compound, symmetry, functional, result
tetragonal CeBi2O4Br, P4/mmm, r²SCAN+U, calculated fundamental gap including spin–orbit effects 0.00 eV
Rb2K3NpO6, C2/m, r2SCAN, n(Rb 4p) per atom summed over filled states 5.9; occupied Rb 4p band center relative to the valence band maximum -9.49 eV; n(K 3p) per atom summed over filled states 6.0; occupied K 3p band center relative to the valence band maximum -12.54 eV; n(Np 6d) per atom summed over filled states 1.8; occupied Np 6d band center relative to the valence band maximum -2.53 eV
Sc2CoGa8, P4/mmm, r2SCAN, n(Sc 3d) per atom summed over filled states 2.1; DOS-weighted average of E − E_F over occupied Sc 3d states -2.41 eV; n(Co 3d) per atom summed over filled states 8.0; DOS-weighted average of E − E_F over occupied Co 3d states -1.92 eV; n(Ga 4s) per atom summed over filled states 1.1; DOS-weighted average of E − E_F over occupied Ga 4s states -6.72 eV
cubic Mn2NiGa, -, r2SCAN, avg. Bader vol. (Mn) 12.0 Å^3; avg. Bader vol. (Ni) 13.6 Å^3; avg. Bader vol. (Ga) 14.2 Å^3
Rb3Cr(O2)4, I-42m, r2SCAN, local magnetic moment on Cr 1.05 μ_B
orthorhombic Y2RuRhZn, Imm2, r2SCAN, single-crystal elastic constant C11 147 GPa; single-crystal elastic constant C12 73.4 GPa; single-crystal elastic constant C13 113 GPa; single-crystal elastic constant C22 175 GPa; single-crystal elastic constant C23 63.7 GPa; single-crystal elastic constant C33 186 GPa
monoclinic Zr4Pd2In5, P2/m, r2SCAN, formation enthalpy -0.51 eV/atom
Rb2K2Au2O, Immm, r²SCAN shifted to the HSE06 gap, index of refraction along a at a wavelength of 589 nm 2.38; b-axis refractive index at 589 nm 2.65; real part of the refractive index for E ∥ c at 589 nm 2.41
monoclinic SrSO3, P21/m, r2SCAN, hydrostatic pressure coefficient of the energy gap -16.2 meV/GPa; calculated band gap volume deformation potential 1.00 eV; calculated change in the smallest direct energy gap per unit volumetric strain 0.90 eV; inverse volume compressibility 61.7 GPa
monoclinic C8H10Br2MnN4O2, C2/c, r²SCAN+rVV10, total magnetic moment per atom 0.00 Bohr magnetons per atom
trigonal TlGaHfBr6, P-31c, r²SCAN+rVV10, d_NN(Hf–Br) 2.61 angstrom; d_NN(Ga–Br) 3.04 angstrom; d_NN(Tl–Br) 3.25 angstrom
tetragonal TaNb2, I4/mmm, r2SCAN, DOS at the Fermi level (SOC included) 1.32 per eV per atom; E_coh with spin-orbit coupling 6.74 eV/atom